Computed values

With r2SCAN, we obtain for BaMnZnP2 (space group P4/nmm) a magnetization M of 0.00 μB per atom.

With r2SCAN+D4, we obtain for Te7SCl2 (space group Cm) a magnetization M of 0.00 μB per atom.

Calculations on LaTi(BO3)2 (space group R-3) with r2SCAN yield a magnetization M of 0.10 μB per atom.

Calculations on rhombohedral FeF3 with r2SCAN+U yield a magnetization M of 0.00 μB per atom.

With r2SCAN+U, we obtain for CoFeCl4 (space group Imma) a magnetization M of 1.17 μB per atom.

With r2SCAN, we obtain for MgNiSn (space group F-43m) a magnetization M of 0.00 μB per atom.

Calculations on Lu3CrO6 (space group R-3) with r2SCAN+U (remark: the magnetic order is undecided) yield a magnetization M of 0.30 μB per atom.

With r2SCAN, we obtain for Co2V3O10 (space group C2/m) a magnetization M of 0.07 μB per atom.